r2SCAN predicts that La₃S₂Te₂ (space group C2/m) has a mean distance between the lanthanum site and the 6 closest atoms of 3.069 angstrom. PBEsol predicts that Na2LaScTe4 (space group P2/m) has a mean distance between the lanthanum site and the 6 closest atoms of 3.157 angstrom. r2SCAN gives LaO₆V₂ (space group C2/m) a mean distance between the lanthanum site and the 6 closest atoms of 2.406 angstrom.